Simulation summary

Crystal; Symmetry; Method; C44 [GPa]; ν_H; Longitudinal wave velocity of the polycrystalline aggregate [km/s]; Speed of sound (shear waves, polycrystal) [km/s]; Debye characteristic temperature from elastic data [K]
Ir8Cu; I4/mmm; PET-OMAD-S (machine-learned potential); 228.5; 0.263; 5.354; 3.034; 418.4